DFT results

MgHf5Rh6 (Immm) by r²SCAN -> theoretical bandgap energy 0.00 eV
Mn2FeF6 (#136) by HSE06 -> theoretical bandgap energy 3.50 eV